* Ba₂TiSnO₆ (P4/mmm), -1% biaxial strain in the (110) plane: PBE computed band gap 1.52 eV
* ordered Hf₀.₄Zr₀.₆S₂, 2D sheet, -2.4% biaxial strain in its plane: HSE06@PBE computed band gap 1.87 eV
* cubic perovskite barium titanate: RPBE computed band gap 1.76 eV; vs lab value: band gap 3.41 eV (thermal gap from high-temperature equilibrium conductivity (above 600 C), conductivity minimum vs PO2)
* zincite (zinc oxide), +2.4% uniaxial strain along [0001], other dimensions held: GW (G0W0@PBEsol) computed band gap 1.75 eV; vs lab value: unstrained ZnO (hexagonal, P63mc): band gap 3.3 eV
* AuGaPAs (Pmm2): PBE computed band gap 0.00 eV
* LuYAl₂O₆ (R32): HSE06@PBE computed band gap 7.14 eV
* LiNbO3-type zinc metagermanate: GW (G0W0@PBE) computed band gap 3.51 eV
* Cd₂SnGeO₆ (R3), on the lattice of Zn2SnGeO6: PBEsol computed band gap 1.59 eV
* indium monoselenide (InSe), 2D sheet: PBE+D3(BJ) computed band gap 1.68 eV
* WMo (P2/m), +3% biaxial strain in the (001) plane: r²SCAN computed band gap 0.00 eV
* nitratine (NaNO3) (R-3c), +1.5% biaxial strain in the (0001) plane: HSE06@PBE computed band gap 5.21 eV
* SnPtSe4, sheet, +2% biaxial strain in its plane: HSE06@PBE computed band gap 1.58 eV